First-principles data

rev-vdW-DF2 gives AlH2Br* dissociation to AlHBr* + H* on the Al3Sc(111) surface exposing both Al and Sc (remark: this method puts whole depositions too far uphill) an energy of reaction with all species adsorbed separately of -0.48 eV. RPBE//rev-vdW-DF2 gives the reaction SiCl2CH3* → CH3* + SiCl2* on Si-terminated C49-TiSi2(021) (axes a < c < b) (remark: not checked against measurements) an energy of reaction with all species adsorbed separately of -0.14 eV. r2SCAN+rVV10//rev-vdW-DF2 predicts that the reaction Al(C2H5)(acac)* → Al(acac)* + C2H5* on Al/Ni-terminated NiAl(110) (acac: acetylacetonate) (remark: this method puts whole depositions too far uphill) has an energy of reaction with all species adsorbed separately of 0.59 eV. RPBE//rev-vdW-DF2 gives the reaction WCl2* → WCl* + Cl* on Si-terminated tetragonal WSi2(112) (remark: this method puts whole depositions too far uphill) an energy of reaction with all species adsorbed separately of -0.55 eV.